First-principles data

| Compound | Symmetry | System | Method | Remark | Result |
|---|---|---|---|---|---|
| TaC | Fm$\bar{3}$m | vacancy-mediated Si diffusion, Ta-site substitutional–vacancy pair, vacancy also on the Ta site | DFT (r2SCAN) | not checked against measurements; a saddle isn't fully relaxed; activation energies built on it missed their lab check | barrier to long-range 3D migration 4.29 eV; highest saddle-point energy for solute jumps, relative to the most stable solute–vacancy pair 1.21 eV |
| the aqueous reaction H2O + SiH(OSiH3)3 → Si(OH)(OSiH3)3 + H2 | - | undissociated molecules at 1 mol/L in pure water, no explicit solvent | DLPNO-CCSD(T)/CBS//B3LYP-D4 plus ωB97M-V/SMD solvation | checked against only a few measurements | Gibbs free energy change for the reaction at 25 °C -84.3 kJ mol⁻¹ |
| anion-substituted WZ Zn$_{0.67}$Mg$_{0.33}$O ([Se] = 2.08% of anions) | - | no applied stress, one SQS realization with cell contents Zn$_{32}$Mg$_{16}$O$_{47}$Se | r²SCAN+rVV10 | not checked against measurements | a-axis lattice parameter 3.254 Å; c-axis lattice parameter 5.179 Å |
| PH3 adsorbed on bare Al(111) | - | coverage 0.91 per nm², intact | vdW-DF2 | the same calculation in r2SCAN+rVV10 missed its lab check | adsorption energy, defined as E(adsorbate/surface) − E(surface) − E(free adsorbate) -0.20 eV |
| methylated amorphous SiO2 (a model of SiOCH), with 2.8 Si-CH3 and 1.4 OH per nm², carrying the product of O-H* + Ru(PhEt)(Et-chd) → O-Ru(PhEt)(Et-chd·H)* | - | reaction Ru(PhEt)(Et-chd·H)* + H2 → RuH(PhEt)* + Et-chd·H2, 1.45 nm² supercell, gas pressure 10 Pa | transition-state theory on rev-vdW-DF2//r²SCAN+rVV10 | not checked against measurements; a higher saddle may lie on the way; a lower path may exist; an unconfirmed saddle; its electronic state is in doubt; one patch of a glass that a learned potential made; the slab may have a lower form; with estimated vibrations | log10 of net reaction events per site per second at 150 °C, disregarding competing reactions -13.9; log10 of net reaction events per site per second at 250 °C, disregarding competing reactions -10.7; log10 of net reaction events per site per second at 350 °C, disregarding competing reactions -8.5; log10 of net reaction events per site per second at 450 °C, disregarding competing reactions -6.9 |
| MoO$_{2}$Cl$_{2}$* → MoOCl$_{2}$* + O* on Mo(110) precovered with 5.3 H/nm² | - | surface cell area 1.12 nm² | harmonic transition-state theory on RPBE//rev-vdW-DF2 | it may split as it lands; may be too fast, as any rise to the separated fragments isn't counted | base-10 logarithm of the forward reaction rate constant in s⁻¹ at 200 °C 11.0; base-10 logarithm of the forward reaction rate constant in s⁻¹ at 300 °C 11.4; base-10 logarithm of the forward reaction rate constant in s⁻¹ at 400 °C 11.7 |
| low-density non-crystalline InGaZnO$_{4}$ (mass density 4.75 g/cm³) | - | Ga atom (neighbours O at 1.79, 1.83 and 1.85 Å; nearest metal Ga at 2.90 Å; 1.86 Å from the defect) at an O vacancy (charge +1; the missing O was bonded to 2 Ga and 1 Zn; nearest metals Ga at 1.7 Å, Ga at 1.9 Å, Zn at 2.3 Å, Ga at 3.6 Å and In at 3.8 Å) | LAK on r²SCAN geometries | not checked against measurements; a learned potential made the glass; the isotropic part lacks core polarization; this form is never the stable one in HSE06 | ⁶⁹Ga isotropic HFC constant 618 MHz; principal value of A(⁶⁹Ga) with the smallest magnitude 573 MHz; intermediate-magnitude principal component of the gallium-69 hyperfine interaction 575 MHz; ⁶⁹Ga hyperfine principal value (largest in magnitude) 704 MHz |
| hydroxylated monoclinic ZrO2(001), with 7.5 bridging OH per nm² | - | reaction O-H* + Hf(NEtMe)4 → O-Hf(NEtMe)3* + HNEtMe (first ligand exchange), 1.07 nm² supercell | r²SCAN+rVV10 | - | vacuum-aligned highest occupied eigenvalue of the initial slab -7.09 eV; slab LUMO energy relative to vacuum before the reaction step -2.70 eV; energy of the slab's highest occupied state with respect to vacuum after reaction and desorption of any gaseous byproduct -4.87 eV; position of the reacted slab's lowest empty electronic state relative to E$_{vac}$ after release of any product gas -1.93 eV |
| restructured clean β-Ga$_{2}$O$_{3}$(010) after a surface uptake of 2.9 HF nm⁻² | - | 1.37 nm² surface cell | r²SCAN+rVV10 | a rebuilt layer, which a real surface needn't reach | number of broken back bonds per cell 4 |
| bare CoSi2(111), ending in a Si-Co-Si trilayer | - | F atom (in C2F3O; bonded to C; one of 3 alike) of reacted CF3COOH (split into OH (on Co and Si) and C2F3O (on Co and Si)), coverage 0.91 per nm² | RPBE ΔSCF on r²SCAN+rVV10 geometries | not checked against measurements; other products may be lower | F 1s CLS vs. C-bonded F in gas-phase CF$_{3}$COOH (WF of the adsorbate-free surface added) -2.22 eV |
| bare Ta(110) surface | - | ordered monolayer of the phosphonic acid C10H6F17O3P (R-PO(OH)2 → RPO3H* + ½ H2, R = 1H,1H,2H,2H-perfluorodecyl), 2.61 × 10¹⁴ molecules/cm², 1 per cell | r²SCAN+rVV10 on rev-vdW-DF2 geometries | not checked against measurements | reaction energy per molecule relative to the uncoated surface and gas-phase molecules (negative = favorable) -4.07 eV; WF of the uncoated surface 5.02 eV |
| reaction SiH* → H* + Si* on Si-terminated ZrSi2(021) (axes c < a < b) | - | - | r²SCAN+rVV10//rev-vdW-DF2 | not checked against measurements | ΔE of reaction with adsorbates at infinite separation -0.21 eV |
| Pd$_{2}$Si | P$\bar{6}$2m | 0.2 at.% Si-rich | PBEsol + transition-state theory with r²SCAN vibrations | the same calculation in r2SCAN missed its lab check on diffusion in compounds; the crystal distorts easily, so it may depend on the cell; a lower path may exist | E$_{a}$ of the formula-unit net-transport diffusivity (not tracer) at 300 °C, ∥ c 1.63 eV |
| indium-doped wurtzite Al$_{0.83}$Sc$_{0.17}$N (8.33% of cation sites) | - | zero stress, single Al$_{36}$Sc$_{8}$In$_{4}$N$_{48}$ SQS, monodomain state | hybrid DFT (HSE06) | not checked against measurements | elastic stiffness coefficient c11 (Voigt notation) 335 GPa; elastic stiffness coefficient c12 (Voigt notation) 143 GPa; elastic stiffness coefficient c13 (Voigt notation) 122 GPa; elastic stiffness coefficient c33 (Voigt notation) 283 GPa; elastic stiffness coefficient c44 (Voigt notation) 102 GPa |
| amorphous HfO2 with 6.7 OH per nm² | - | F atom (bonded to B; accepting an H bond from O; one of 2 alike) of intact adsorbed BF3, coverage 0.84 per nm² | r²SCAN+rVV10 | one small patch, and a learned potential made the glass; a bond of the surface opens | d_F-B 1.38 Å; H···A hydrogen-bond length (accepted from O) 2.13 Å; height relative to the topmost heavy atom of the surface before adsorption 0.4 Å |
| F_O defect in a-In-Ga-Zn-O with a cation ratio of In:Ga:Zn = 1:2:1 | - | site: O, original bonds: O–Ga 1.88 Å, O–Ga 1.93 Å, O–Ga 1.98 Å | HSE06 (relaxed in HSE06) | a learned potential made the glass; not checked against measurements; one site in one model; includes a lasting rearrangement of the glass | (+1/−1) CTL below the CBM -0.97 eV |